Simulation summary

[HSE06] monoclinic ZrO2 (space group P21/c), W on Zr's site, charge +1, spin 1/2, about C1 symmetry, nucleus: O with 1 W at 2.04 Å and 3 Zr at 2.19 to 2.33 Å, 2.04 Å from the atom with the most spin: principal ¹⁷O hyperfine value (smallest in size) = 3.42 MHz, principal ¹⁷O hyperfine value (middle in size) = 5.84 MHz, principal ¹⁷O hyperfine value (largest in size) = -5.96 MHz, core-polarization part of the isotropic ¹⁷O hyperfine coupling = 0.66 MHz